Simulation summary

La$_{2}$Sc$_{2}$Ge$_{2}$O (I4/mmm, #139) was studied in r2SCAN, where its resistivity times mean free path along worst axis equals 55.2 ×10⁻¹⁶ Ω m² and its spin polarisation of current equals 39 %.
Within r2SCAN, intermetallic YFe$_{3}$Co$_{2}$ (P6/mmm, #191) is found to have a resistivity times mean free path along worst axis of 14.8 ×10⁻¹⁶ Ω m² and a spin polarisation of current of 27 %.
Within r2SCAN, calcium copper germanide (CaCu$_{4}$Ge$_{2}$) (R-3m, #166) is found to have a resistivity times mean free path along worst axis of 58.6 ×10⁻¹⁶ Ω m².
sodium europium sulfide (NaEuS$_{2}$) (R-3m, #166) was studied in r2SCAN, where its resistivity times mean free path along worst axis equals 93.4 ×10⁻¹⁶ Ω m² and its spin polarisation of current equals 100 %.
Within r2SCAN+rVV10, La4Cu3Sb8 (I-42m) is found to have a resistivity times mean free path along worst axis of 122 ×10⁻¹⁶ Ω m².
intermetallic YAu$_{3}$ (P6$_{3}$/mmc, #194) was studied in r2SCAN, where its resistivity times mean free path along worst axis equals 16.1 ×10⁻¹⁶ Ω m².
intermetallic Y$_{3}$Ga$_{11}$ (Immm, #71) was studied in r2SCAN, where its resistivity times mean free path along worst axis equals 21.6 ×10⁻¹⁶ Ω m².
intermetallic LaCo$_{2}$Ru (R3m, #160) was studied in r2SCAN, where its resistivity times mean free path along worst axis equals 90.9 ×10⁻¹⁶ Ω m².
WPd6Al (P4/mmm) was studied in r2SCAN, where its resistivity times mean free path along worst axis equals 32.6 ×10⁻¹⁶ Ω m² and its spin polarisation of current equals 26 %.
YPd6Zn5 (Cmmm) was studied in r2SCAN, where its resistivity times mean free path along worst axis equals 21.5 ×10⁻¹⁶ Ω m².
Within r2SCAN, Ti4AgAu (P4/mmm) is found to have a resistivity times mean free path along worst axis of 18.5 ×10⁻¹⁶ Ω m².
Nb2NiGa3 (P63/mmc) was studied in r2SCAN, where its resistivity times mean free path along worst axis equals 35.1 ×10⁻¹⁶ Ω m².